Calculated properties

a self-supporting (101)-cut sheet of tetragonal anatase (I41/amd) TiO2 made up of 6 layers of cations (2×1 cell, bare, doped with 1 N for O and 1 F for O per 39 Å² cell, dopants in the second cation layer) was studied in one-shot HSE06 on r2SCAN+rVV10 orbitals and geometries (remark: not checked against measurements; the k-mesh can miss a band edge), where its ionization energy of the surface near the dopants equals 7.59 eV and its energy from the valence band maximum to the vacuum level at the far face equals 7.78 eV.